At the PBEsol (partly with r²SCAN force constants) + T-matrix and Boltzmann transport level, B_Ga in ZnInGaO4 (R3m) (ordered structure, charge state +2, off-center B, free-carrier scattering neglected, defect concentration 1 × 10²⁰ cm⁻³) (remark: the same calculation in r2SCAN missed its lab check on dopants that give free carriers; the real, disordered material conducts heat much less well) shows an average mass-only phonon-defect scattering rate at 1.5 THz of 0.37 ns⁻¹.
According to HSE06 (partly with r²SCAN force constants) + T-matrix and Boltzmann transport, vanadium incorporated on the zinc sublattice in ZnO (charge state +1, 2 unpaired electrons, free-carrier scattering neglected, defect concentration 1 × 10²⁰ cm⁻³) (remark: the same calculation in r2SCAN missed its lab check on dopants that give free carriers; leaves out scattering by the defect's spin or reorientation) has an average mass-only phonon-defect scattering rate at 1.5 THz of 0.040 ns⁻¹, an average mass-only phonon-defect scattering rate at 2 THz of 0.13 ns⁻¹, an average mass-only phonon-defect scattering rate at 3 THz of 1.5 ns⁻¹ and an average mass-only phonon-defect scattering rate at 4 THz of 4.0 ns⁻¹.